orthorhombic Au2 Ti3 Zr3 in Pmm2 | r2SCAN | average Bader volume per Zr atom: 17.0 Å^3 | average Bader volume per Ti atom: 13.9 Å^3 | average Bader volume per Au atom: 28.9 Å^3
Au2ZnAl2 in Pmmn | r2SCAN | average Bader volume per Au atom: 28.6 Å^3 | average Bader volume per Zn atom: 13.2 Å^3 | average Bader volume per Al atom: 7.9 Å^3
Sc4ZnGeC2 in P-6m2 | r2SCAN | average Bader volume per Sc atom: 10.8 Å^3 | average Bader volume per Zn atom: 28.1 Å^3 | average Bader volume per Ge atom: 28.1 Å^3 | average Bader volume per C atom: 17.7 Å^3
hexagonal Nb1 Sn2 Ta1 Te4 in P$\bar{6}$m2 | r²SCAN+rVV10 | average Bader volume per Sn atom: 33.7 Å^3 | average Bader volume per Ta atom: 16.0 Å^3 | average Bader volume per Nb atom: 15.8 Å^3 | average Bader volume per Te atom: 31.3 Å^3
orthorhombic Lu2 Ni3 Si5 in Ibam | r2SCAN | average Bader volume per Lu atom: 13.7 Å^3 | average Bader volume per Ni atom: 14.2 Å^3 | average Bader volume per Si atom: 14.7 Å^3
tetragonal C3 Ta1 Zr2 in I4/mmm | r2SCAN | average Bader volume per Zr atom: 11.1 Å^3 | average Bader volume per Ta atom: 11.5 Å^3 | average Bader volume per C atom: 13.4 Å^3
tetragonal CdAs$_2$ (cadmium diarsenide) in I4$_1$22 | r²SCAN+rVV10 | average Bader volume per Cd atom: 22.6 Å^3 | average Bader volume per As atom: 26.0 Å^3
K2AgTaTe4 in Fddd | r²SCAN+rVV10 | average Bader volume per K atom: 24.0 Å^3 | average Bader volume per Ag atom: 24.2 Å^3 | average Bader volume per Ta atom: 18.4 Å^3 | average Bader volume per Te atom: 48.9 Å^3
orthorhombic Ba1 K2 Sb2 Sn1 in Pmc2$_1$ | r²SCAN+rVV10 | average Bader volume per K atom: 24.7 Å^3 | average Bader volume per Ba atom: 30.6 Å^3 | average Bader volume per Sn atom: 37.4 Å^3 | average Bader volume per Sb atom: 53.8 Å^3
Cs3AlP2 in P21/c | r²SCAN+rVV10 | average Bader volume per Cs atom: 39.9 Å^3 | average Bader volume per Al atom: 9.3 Å^3 | average Bader volume per P atom: 46.4 Å^3
SrYPd2Ga2 in P-3m1 | r2SCAN | average Bader volume per Sr atom: 20.3 Å^3 | average Bader volume per Y atom: 15.0 Å^3 | average Bader volume per Pd atom: 27.2 Å^3 | average Bader volume per Ga atom: 21.7 Å^3
monoclinic Ce1 O5 P1 Tl1 in C2/c | r2SCAN | average Bader volume per Tl atom: 28.8 Å^3 | average Bader volume per Ce atom: 16.2 Å^3 | average Bader volume per P atom: 2.9 Å^3 | average Bader volume per O atom: 16.1 Å^3
Hf2CoRhBi2 in Pm | r2SCAN | average Bader volume per Hf atom: 15.5 Å^3 | average Bader volume per Co atom: 16.8 Å^3 | average Bader volume per Rh atom: 21.9 Å^3 | average Bader volume per Bi atom: 26.8 Å^3
orthorhombic CrSbS$_3$ (chromium antimony trisulfide) in Pnma | r²SCAN+rVV10 | average Bader volume per Cr atom: 9.8 Å^3 | average Bader volume per Sb atom: 21.2 Å^3 | average Bader volume per S atom: 23.6 Å^3
orthorhombic Ba2 Si2 Te5 in Pna2$_1$ | r²SCAN+rVV10 | average Bader volume per Ba atom: 28.4 Å^3 | average Bader volume per Si atom: 16.8 Å^3 | average Bader volume per Te atom: 42.6 Å^3
Ba2Au3As in Fmmm | r2SCAN | average Bader volume per Ba atom: 26.4 Å^3 | average Bader volume per Au atom: 29.1 Å^3 | average Bader volume per As atom: 28.4 Å^3
tetragonal Ag1 Ca1 Sn2 in P4/mmm | r2SCAN | average Bader volume per Ca atom: 13.7 Å^3 | average Bader volume per Ag atom: 23.9 Å^3 | average Bader volume per Sn atom: 29.4 Å^3
monoclinic LiAl(NH$_2$)$_4$ (lithium aluminum amide) in P2$_1$/c | r²SCAN+rVV10 | average Bader volume per Li atom: 3.3 Å^3 | average Bader volume per Al atom: 4.0 Å^3 | average Bader volume per N atom: 19.1 Å^3 | average Bader volume per H atom: 4.2 Å^3
orthorhombic Lu5 O12 Y3 in I2$_1$2$_1$2$_1$ | r2SCAN | average Bader volume per Lu atom: 12.4 Å^3 | average Bader volume per Y atom: 12.7 Å^3 | average Bader volume per O atom: 15.4 Å^3
TlPdPS4 in I4/mcm | r²SCAN+rVV10 | average Bader volume per Tl atom: 30.4 Å^3 | average Bader volume per Pd atom: 23.1 Å^3 | average Bader volume per P atom: 10.5 Å^3 | average Bader volume per S atom: 28.4 Å^3
monoclinic F1 I3 Pu2 in C2/m | r²SCAN+rVV10 | average Bader volume per Pu atom: 24.3 Å^3 | average Bader volume per I atom: 46.4 Å^3 | average Bader volume per F atom: 14.5 Å^3
monoclinic Fe2 N1 Zr6 in P2$_1$/c | r2SCAN | average Bader volume per Zr atom: 17.7 Å^3 | average Bader volume per Fe atom: 23.2 Å^3 | average Bader volume per N atom: 12.2 Å^3
cubic Au1 Ga1 Li2 in F$\bar{4}$3m | r2SCAN | average Bader volume per Li atom: 3.5 Å^3 | average Bader volume per Au atom: 31.8 Å^3 | average Bader volume per Ga atom: 20.0 Å^3
C7H6INO4S in P21/c | r²SCAN+rVV10 | average Bader volume per C atom: 10.2 Å^3 | average Bader volume per H atom: 4.7 Å^3 | average Bader volume per O atom: 18.1 Å^3 | average Bader volume per N atom: 13.2 Å^3 | average Bader volume per S atom: 5.9 Å^3 | average Bader volume per I atom: 40.5 Å^3
monoclinic Cs2 Se4 U1 Y1 in P2/m | r²SCAN+rVV10 | average Bader volume per Cs atom: 37.4 Å^3 | average Bader volume per Y atom: 15.7 Å^3 | average Bader volume per U atom: 22.9 Å^3 | average Bader volume per Se atom: 37.7 Å^3
orthorhombic Al1 Lu2 Si2 in Immm | r2SCAN | average Bader volume per Lu atom: 15.4 Å^3 | average Bader volume per Al atom: 13.5 Å^3 | average Bader volume per Si atom: 25.1 Å^3
CuMnGaO4 in P4122 | r²SCAN+U | average Bader volume per Cu atom: 12.3 Å^3 | average Bader volume per Mn atom: 7.0 Å^3 | average Bader volume per Ga atom: 7.1 Å^3 | average Bader volume per O atom: 11.4 Å^3
tetragonal Ga3 Ir4 Sc1 Y2 in P$\bar{4}$m2 | r2SCAN | average Bader volume per Y atom: 15.5 Å^3 | average Bader volume per Sc atom: 10.6 Å^3 | average Bader volume per Ir atom: 25.3 Å^3 | average Bader volume per Ga atom: 14.3 Å^3
ZrSiAs in P4/nmm | r2SCAN | average Bader volume per Zr atom: 13.5 Å^3 | average Bader volume per Si atom: 18.4 Å^3 | average Bader volume per As atom: 22.6 Å^3
monoclinic N6 Sc5 Ta1 in C2/m | r2SCAN | average Bader volume per Sc atom: 8.7 Å^3 | average Bader volume per Ta atom: 10.6 Å^3 | average Bader volume per N atom: 13.2 Å^3
orthorhombic Mn2 Si5 Ta4 in Ibam | r2SCAN | average Bader volume per Ta atom: 14.3 Å^3 | average Bader volume per Mn atom: 11.0 Å^3 | average Bader volume per Si atom: 15.5 Å^3
orthorhombic Co1 Rh2 Zr3 in Cmmm | r2SCAN | average Bader volume per Zr atom: 13.9 Å^3 | average Bader volume per Co atom: 17.9 Å^3 | average Bader volume per Rh atom: 22.2 Å^3